DFT results

| crystal | space group | system | theory | remark | result |
|---|---|---|---|---|---|
| ordered K0.5Rb1.5CuAuCl2Br4 | P-4m2 | - | hybrid DFT (HSE06) | - | D_calc 4.183 g/cm³; average nearest-neighbour interatomic distance 2.641 Å; lattice parameter along the a axis 7.633 Å; cell length c 10.89 Å; mean interatomic distance between rubidium and its 12 nearest neighbouring atoms 3.852 Å; mean interatomic distance between potassium and its 12 nearest neighbouring atoms 3.830 Å |
| ordered Cs0.5Na0.5MgSb | P4mm | neutral Na monovacancy (V_Na), 24-atom cell, μ_i = μ_i(pure element) | optB88-vdW | doubtful: it includes the strain energy of another functional's geometry | E_f 1.29 eV |
| Ni2PTe2 | P63/mmc | Pt substituting for Ni, 1 in 12 | PBEsol+DMFT | - | maximum dynamically screened moment of a d shell in the paramagnetic state 0.073 Bohr magnetons; highest instantaneous on-site magnetic moment of the d electrons 1.015 Bohr magnetons |
| (0 0 1) La4Zn2O surface | I4/mmm | 14.6 Å thick layer | GAM | - | mean density of states in a window of roughly ±0.2 eV centred on E_F 1.221 states/eV per atom |